Simulation summary

r2SCAN+rVV10 with HSE06 band edges + a hydrogenic model with r2SCAN's band mass run on rhombohedral Sb2Te3 (R-3m), Ru on Sb's site (remark: an unsure finite-size correction; spin-orbit coupling matters here, and is left out; less sure for a partly filled d or f shell; this method missed its lab check) finished: transition level ε(0/-) measured from the VBM = 0.00 eV, transition level ε(0/-) measured down from the CBM = 0.43 eV
HSE06 on r2SCAN+rVV10 geometries run on a parallel bilayer of MoSe2 in AbA BcB stacking, under a vertical pressure of 4 GPa, sites lettered from the bottom, anions in capitals (remark: not checked against measurements) finished: valence band maximum at the Γ point with respect to the top-surface vacuum level = -5.305 eV, share of the VBM partial charge density in layer 1 from the bottom = 46 %, share of the VBM partial charge density in layer 2 from the bottom = 54 %, conduction band minimum at K relative to the top vacuum level = -3.950 eV, proportion of the conduction-band-edge state localised in layer 1 from the bottom = 100 %, proportion of the conduction-band-edge state localised in layer 2 from the bottom = 0.00 %
LAK on r2SCAN geometries run on low-density a-InGaZnO4 model with ρ = 4.75 g·cm⁻³, O atom (bonded to 1 In and 2 Zn at 1.92 to 2.04 Å), defect-free, quenched sample 1 (remark: such values missed their lab check; a learned potential made the glass) finished: electric quadrupole coupling constant C_Q of the O-17 nucleus = -3.44 MHz
r²SCAN run on zinc blende ZnO with uncompensated vacancies on 2.08% of the O sites, stress-free, Zn48O47 cell (remark: not checked against measurements) finished: energy relative to the wurtzite phase = 16.2 meV per formula unit